[HSE06 hybrid DFT] wurtzite AlN in P63mc, O on N's site next to a vacancy of Al, charge +1, spin 3/2, about Cs symmetry, nucleus: Al with 4 N at 1.87 to 1.89 Å, 1.89 Å from the atom with the most spin, mean of 2 alike (remark: a state with opposed spins is lower; the ground state is unsure): quadrupole coupling eQVzz/h of ²⁷Al = 4.17 MHz, field-gradient asymmetry η = 0.09, net spin on the atom (in its Voronoi cell) = 0.000 electrons, net s spin on the atom (in its PAW sphere) = -0.003 electrons, net p spin on the atom (in its PAW sphere) = -0.006 electrons, net d spin on the atom (in its PAW sphere) = 0.004 electrons